At the PBE0 level, InGa3TeSe3 (P3m1, trigonal) (+1.5% biaxial strain in the (0001) plane) shows a computed minimum direct energy gap of 1.494 eV. According to GW (G0W0 from PBE), SnSiO4 (Cmmm, orthorhombic) (-1.6% uniaxial strain along [100]) has a computed minimum direct energy gap of 4.309 eV. At the HSE06@PBE level, GeSnO4 (P-4m2, tetragonal) shows a computed minimum direct energy gap of 2.149 eV. According to GGA-PBEsol, monoclinic BaBiO3 (C2/m, monoclinic) (+6.75% shear strain between [010] and [001]) (remark: doubtful: the gap is so narrow that the bands may be crossed or inverted) has a computed minimum direct energy gap of 0.837 eV.